First-principles data

cubic Na$_3$CrF$_6$ (Ia-3)
functional: DFT-HSE06
calculated smallest direct gap: 5.80 eV
crystallographic density D$_x$: 2.93 g/cm3
energy above the convex hull of competing phases: 18 meV per atom